DFT results

crystal  space group  system  functional  remark  E_seg at the site nearest the fault plane, negative for binding [eV]
Ag  #225  Al solute atom at an Ag lattice site, coherent TB on (111),  PBEsol on rescaled r2SCAN geometries (VASP)  not checked against measurements  -0.027